* BOC(CF₃)(CHC(CF₃)(O)) adsorbed on the Rh(100) surface: rev-vdW-DF2 longest C-F bond length in the adsorbate 1.36 Å